Calculated properties

Q: What does LAK give for Ti6SnGePt [P-6] (remark: doubtful: it includes the strain energy of another functional's geometry)?
A: The mixing enthalpy with respect to P-62m Ti6Ge2Pt and P-62m Ti6Sn2Pt is -6.999 meV atom⁻¹.